First-principles data

| Crystal | Case | Functional | Remark | Result |
|---|---|---|---|---|
| reduction [Cu(H₂O₂)(O₂)(H₂O)₄]⁺ + e⁻ = [Cu(HO₂)₂(H₂O)₃] + H₂O in aqueous solution | ligand, in any protonation state: peroxide | r²SCAN-D4/SMD//B3LYP-D4 with no outer waters and a literature proton hydration energy | the same calculation in ωB97M-V/SMD missed its lab check; the method's mean absolute error on like measurements is 0.26 V; a ligand is largely a radical, so the oxidation state is only formal | standard half-cell reduction potential versus SHE 0.35 V |
| crystalline BP (F-43m) containing 3.12 Si_P impurities per hundred P sites (1.3×10²¹ cm⁻³) | periodic array of neutral dopants, at the undoped r2SCAN lattice, no spin-orbit coupling | LAK on r²SCAN geometries | the same calculation in HSE06 missed its lab check | hole effective mass from the plasma frequency 0.434 mₑ; ω_p (unscreened) 2.06 eV |
| transition state of the gas-phase ligand exchange Rh(Me-amd)(CO)2 + GeH4 → RhH(CO)2 + GeH3N(C(CH3)(NCH3))(CH3) | singlet path; Me-amd: N,N'-dimethylacetamidinate | ωB97X-D3(BJ) | - | incipient Ge–N bond distance 2.69 angstrom; Mayer bond order of the developing germanium–nitrogen bond 0.13 |
| aqueous [Fe(C6H4O2)(OH)(H2O)2]⁻ | distorted trigonal bipyramidal, quintet, ligand bound by 2 phenolic O; ligand, in any protonation state: catecholate | B3LYP-D4/C-PCM with no outer waters | - | bond length r(O-H) at the H bearing the most positive charge 0.971 angstrom; ZPVE 381.0 kJ mol⁻¹; CN_Fe 5 |